First-principles data

YbMgGe (Pnma) was studied in r2SCAN, where its calculated density equals 6.70 g/cm^3, its E_compound − E_competing phases equals 10 meV/atom, its cohesion energy equals 3.20 eV atom⁻¹ and its N(EF) equals 0.69 per eV per atom.
Within r²SCAN+rVV10, LiGa2BrCl6 (C2, no. 5) is found to have a calculated density of 2.64 g/cm^3, an E_compound − E_competing phases of 18 meV/atom and a cohesion energy of 3.17 eV atom⁻¹.
Within r2SCAN, MnPtO4 (Cmmm, no. 65) is found to have a calculated density of 8.66 g/cm^3, an E_compound − E_competing phases of 26 meV/atom, a cohesion energy of 4.67 eV atom⁻¹ and a N(EF) of 0.04 per eV per atom.
VTcF6 (Fm-3m, no. 225) was studied in r²SCAN+U, where its calculated density equals 3.49 g/cm^3 and its E_compound − E_competing phases equals 15 meV/atom.
Within r2SCAN, Ba2TcO3(OH)2 (P2/m, no. 10) is found to have a calculated density of 5.63 g/cm^3, an E_compound − E_competing phases of 105 meV/atom and a cohesion energy of 4.99 eV atom⁻¹.
Within r²SCAN+D4, Bi2Sb4Te7Se2 (P-3m1, no. 164) is found to have a calculated density of 6.71 g/cm^3 and an E_compound − E_competing phases of 17 meV/atom.
Within HSE06, AcPtP (P63/mmc, no. 194) is found to have a calculated density of 11.14 g/cm^3.
Within r2SCAN, rhombohedral titanium trifluoride is found to have a calculated density of 3.10 g/cm^3, an E_compound − E_competing phases of -180 meV/atom and a cohesion energy of 5.48 eV atom⁻¹. Experimentally, it has a density of 3 g/cm³ (powder) and a cohesive energy of 5.36 eV per atom (heats of formation).
Within r²SCAN+U, MgNiFeO4 (Imma, no. 74) is found to have a calculated density of 4.60 g/cm^3, an E_compound − E_competing phases of 64 meV/atom and a N(EF) of 0.31 per eV per atom.
Within r²SCAN+U, Cs3NiO2(O2)2 (P-1, no. 2) is found to have a calculated density of 3.80 g/cm^3 and an E_compound − E_competing phases of 44 meV/atom.
Within PBE, Nb3Os5Si4 (Pm, no. 6) is found to have a calculated density of 12.57 g/cm^3, an E_compound − E_competing phases of 41 meV/atom, a cohesion energy of 7.22 eV atom⁻¹ and a N(EF) of 0.58 per eV per atom.
Li2Fe3F8 (P-1, no. 2) was studied in r²SCAN+U, where its calculated density equals 3.82 g/cm^3 and its E_compound − E_competing phases equals 29 meV/atom.
Within r2SCAN, BaCuBi (P63/mmc, no. 194) is found to have a calculated density of 7.34 g/cm^3, an E_compound − E_competing phases of 52 meV/atom, a cohesion energy of 3.41 eV atom⁻¹ and a N(EF) of 0.032 per eV per atom.
VSe4 (C2/c, no. 15) was studied in r²SCAN+rVV10, where its calculated density equals 4.79 g/cm^3, its E_compound − E_competing phases equals 27 meV/atom and its cohesion energy equals 3.64 eV atom⁻¹.
KCr2F6 (F222) was studied in r²SCAN+U, where its calculated density equals 2.77 g/cm^3 and its E_compound − E_competing phases equals 76 meV/atom.
Co2TiSb (Fm-3m, no. 225) was studied in r2SCAN, where its calculated density equals 8.55 g/cm^3, its E_compound − E_competing phases equals 220 meV/atom, its cohesion energy equals 4.44 eV atom⁻¹ and its N(EF) equals 0.26 per eV per atom.
Within r²SCAN+rVV10, C3H4O2Se (P-1, no. 2) is found to have a calculated density of 2.10 g/cm^3 and a cohesion energy of 4.47 eV atom⁻¹.
N3S3Cl3 (P21/m, no. 11) was studied in r²SCAN+D4, where its calculated density equals 2.19 g/cm^3 and its E_compound − E_competing phases equals 389 meV/atom. In experiments on N3S3Cl3 (phase not stated), the density is 2.09 g/cm³.
aluminum vanadate (P21/c, no. 14) was studied in r2SCAN, where its calculated density equals 2.37 g/cm^3, its E_compound − E_competing phases equals 36 meV/atom and its cohesion energy equals 6.09 eV atom⁻¹.
Within r2SCAN, MnFePd2 (I4/mmm, no. 139) is found to have a calculated density of 9.33 g/cm^3, a cohesion energy of 4.30 eV atom⁻¹ and a N(EF) of 0.521 per eV per atom.
Within PBE, AlThTe (I4/mmm, no. 139) is found to have a calculated density of 7.67 g/cm^3, an E_compound − E_competing phases of 138 meV/atom, a cohesion energy of 4.76 eV atom⁻¹ and a N(EF) of 0.62 per eV per atom.
RbLiBeO2 (Pbcm, no. 57) was studied in r²SCAN+rVV10, where its calculated density equals 3.11 g/cm^3 and its cohesion energy equals 4.58 eV atom⁻¹.
Within r2SCAN, Hf5CoIn2 (I4/mcm) is found to have a calculated density of 11.89 g/cm^3, an E_compound − E_competing phases of 43 meV/atom, a cohesion energy of 5.39 eV atom⁻¹ and a N(EF) of 0.75 per eV per atom.
Within r²SCAN+rVV10, Cs2MnS2 (Ibam, no. 72) is found to have a calculated density of 4.01 g/cm^3, an E_compound − E_competing phases of -37 meV/atom and a cohesion energy of 3.60 eV atom⁻¹.